Simulation summary

crystal	case	functional	remark	Cl-Si bond distance [Å]	vertical offset Δz from the highest non-H atom of the pre-adsorption surface [Å]
bare zinc-blende ZnS(110)	Cl atom (in Cl3Si; bonded to Si; one of 2 alike) of reacted SiCl4 (split into Cl3Si (on S and Zn) and Cl (on Zn)), adsorbed at a surface density of 0.82 × 10¹⁴ per cm²	r2SCAN+rVV10	other products may be lower	2.03	4.5